Simulation summary

At the r2SCAN level, interstitial zinc at the 30° Shockley partial with an arsenic core in AlAs (aluminum arsenide) [F-43m] (Burgers vector 1/6⟨112⟩, line along ⟨110⟩, glide plane (111), core structure: glide set, with its core atoms paired along the line, one defect per 16.1 Å of line) shows a shortest bond length of Zn at the dislocation core in the 0 charge state of 2.34 Å, a Löwdin charge on Zn at the dislocation core in charge state 0 of 1.20 e, a distance r from the core center, most stable site, charge state 0 of 1.0 Å and an excess Voronoi volume of its most stable site in the clean dislocation core, for charge state 0 of 1.7 %.
According to r2SCAN, Zn_i at the core of the undissociated screw dislocation in Si [Fd-3m] (Burgers vector 1/2⟨110⟩, line along ⟨110⟩, core structure: glide set, reconstructed with a double period, one defect per 15.4 Å of line) has a shortest bond length of Zn at the dislocation core in the 0 charge state of 2.33 Å, a Löwdin charge on Zn at the dislocation core in charge state 0 of 1.12 e, a distance r from the core center, most stable site, charge state 0 of 0.6 Å and an excess Voronoi volume of its most stable site in the clean dislocation core, for charge state 0 of 2.9 %.